Calculated properties

When the (001) face of SrZnGa₂ (Cmcm) (13.4 Å thin film) is calculated with r²SCAN, the density of states within about 0.2 eV of the Fermi energy is 0.436 states/eV per atom.

We ran GGA-PBEsol on CeRuSn (C2/m) and found that its density of states within about 0.2 eV of the Fermi energy is 1.227 states/eV per atom.

We ran r²SCAN on the (100) surface of Ta3Mo (P21/m) (10.6 Å film) and found that its density of states within about 0.2 eV of the Fermi energy is 0.964 states/eV per atom.

We ran HSE06 on the (110) face of Ir₃InAl₂ (P4/mmm) (10.5 Å thin film) and found that its density of states within about 0.2 eV of the Fermi energy is 0.365 states/eV per atom.

When the (001) face of Au₃Ag₂In₂ (P1̄) (13.2 Å thin film) is calculated with WC (remark: doubtful), the density of states within about 0.2 eV of the Fermi energy is 0.305 states/eV per atom.

We ran HSE06 on MgIn₂P₂ (P6₃/mmc) and found that its density of states within about 0.2 eV of the Fermi energy is 0.023 states/eV per atom.

When the (100) face of Mo₂Rh₂Pt₅ (C2/m) (8.2 Å thin film) is calculated with HSE12s (remark: doubtful: the k-mesh, or the interpolation on it, may be too coarse), the density of states within about 0.2 eV of the Fermi energy is 0.620 states/eV per atom.

When the (100) face of Ir₃Rh (I4/mmm) (3.8 Å thin film) is calculated with HSE06, the density of states within about 0.2 eV of the Fermi energy is 1.257 states/eV per atom.

We ran rMS-RPBEl on a (10-10) film of La3CoAl3Si2 (about 12 Å thick (on the ordered crystal's own axes)) and found that its density of states within about 0.2 eV of the Fermi energy is 0.546 states/eV per atom.

We ran HSE06 on Ir₃Ge (I4/mcm) and found that its density of states within about 0.2 eV of the Fermi energy is 0.437 states/eV per atom.

We ran MVS on the (100) surface of SrMg2PtGa (I4mm) (4.4 Å film) (remark: doubtful) and found that its density of states within about 0.2 eV of the Fermi energy is 0.428 states/eV per atom.

When the (101̄0) face of Zr₆PdSe₂ (P6̄2m) (6.4 Å thin film) is calculated with HSE06, the density of states within about 0.2 eV of the Fermi energy is 1.142 states/eV per atom.

When MgSc₅Zn₄ (P4/mmm) is calculated with GGA-PBEsol, the density of states within about 0.2 eV of the Fermi energy is 0.987 states/eV per atom, the modulus of rigidity (Hill average) is 38.44 GPa, the Young's modulus (Voigt–Reuss–Hill average) is 97.75 GPa, the single-crystal elastic constant C11 is 107.5 GPa, the single-crystal elastic constant C12 is 53.87 GPa and the single-crystal elastic constant C13 is 61.15 GPa.

We ran rVV10 on a two-dimensional structure of NbSn₂S₆ (C2/m) (2L) and found that its density of states within about 0.2 eV of the Fermi energy is 0.246 states/eV per atom.

When the (112̄0) face of CrIr₂Pd (R3̄m) (13.4 Å thin film) is calculated with r²SCAN, the density of states within about 0.2 eV of the Fermi energy is 0.954 states/eV per atom.

When the (11-20) surface of PdNiIn3 (P-3m1) (8.9 Å film) is calculated with HSE06, the density of states within about 0.2 eV of the Fermi energy is 0.326 states/eV per atom.

We ran r2SCAN+SOC on CaLaZnIn (F4̄3m) and found that its density of states within about 0.2 eV of the Fermi energy is 0.448 states/eV per atom and its Fermi velocity averaged over the Fermi surface is 4.793 10⁵ m/s.

When the (110) face of Ta₂MoMn (P4/mmm) (6.6 Å thin film) is calculated with r²SCAN, the density of states within about 0.2 eV of the Fermi energy is 0.816 states/eV per atom and the highest spin magnetic moment among all atomic sites is 3.376 μ_B.

We ran r2SCAN+rVV10 on a two-dimensional structure of CoSe₂ (P3̄m1) (3L) and found that its density of states within about 0.2 eV of the Fermi energy is 0.603 states/eV per atom.

When the (100) face of FeCoNi₃ (I4mm) (4.9 Å thin film) is calculated with r²SCAN, the density of states within about 0.2 eV of the Fermi energy is 0.905 states/eV per atom, the spin polarization around the Fermi energy is -66.28 % and the highest spin magnetic moment among all atomic sites is 3.198 μ_B.

We ran r2SCAN+D3(BJ) on the (100) face of CaZn₃Al (I4mm) (8.3 Å thin film) and found that its density of states within about 0.2 eV of the Fermi energy is 0.454 states/eV per atom.

We ran GGA-PBEsol on La4AuAg2Ga (R-3m) and found that its density of states within about 0.2 eV of the Fermi energy is 0.939 states/eV per atom.

We ran GGA-PBEsol on the (110) face of La₂ScAg (P4mm) (15.1 Å thin film) and found that its density of states within about 0.2 eV of the Fermi energy is 1.315 states/eV per atom.

When PdAuIn₂ (P4/mmm) is calculated with r²SCAN, the density of states within about 0.2 eV of the Fermi energy is 0.256 states/eV per atom and the Fermi velocity averaged over the Fermi surface is 10.22 10⁵ m/s.